First-principles data

amorphous InGaZnO4 of low density (5.24 g/cm³), O atom (neighbours Zn at 1.95 Å (which has 4 O), In at 2.05 Å (5 O), In at 2.07 Å (5 O)), defect-free, quenched sample 1, 1 eV broadening, energy scale calibrated to ZnO's measured peak / r2SCAN with half a core hole (remark: such values missed their lab check; a learned potential made the glass) / O K-edge XANES onset energy at σ = 0.25 Mb 531.31 eV / O K-edge XAS centroid (528–548 eV) 538.41 eV / location of the 1st of 4 maxima in the O K-edge absorption cross-section 532.8 eV / energy position of oxygen K-edge XANES peak 2 of 4 535.8 eV / O K-edge absorption peak energy (3rd of 4 peaks) 537.4 eV / E_peak (O K-edge XAS, peak 4 of 4) 539.0 eV